Calculations on a dangling bond on a Si atom bound to one other Si and two O atoms in the vicinity of the SiO₂ interface on (110) Si₀.₇₅Ge₀.₂₅ pseudomorphic to Si (1.4 Å into the amorphous SiO2 from interface 1, total charge 0, reaction: Si• + H2O → Si-OH + H) with RPBE + transition-state theory with a kT/h prefactor (remark: one path at one site in one model; the released atom ends up bonded, not free; an end point may not be fully relaxed; more than one step, with one saddle converged; not checked against measurements) yield a decadic logarithm of the ZPVE-corrected rate constant of the reverse reaction in s⁻¹ at 125 °C of 1.1 and a decadic logarithm of the ZPVE-corrected rate constant of the reverse reaction in s⁻¹ at 400 °C of 6.1. Calculations on a near-interface V_O at Si(001)/SiO₂, interface model 2 (5.0 Å into the amorphous SiO2 from interface 1, total charge +1, reaction: Si-H-Si → Si-Si + H on a nearby anion) with r2SCAN + transition-state theory with a kT/h prefactor (remark: one path at one site in one model; the products have a lower arrangement; not checked against measurements) yield a decadic logarithm of the ZPVE-corrected rate constant of the reverse reaction in s⁻¹ at 125 °C of -0.4 and a decadic logarithm of the ZPVE-corrected rate constant of the reverse reaction in s⁻¹ at 400 °C of 5.3.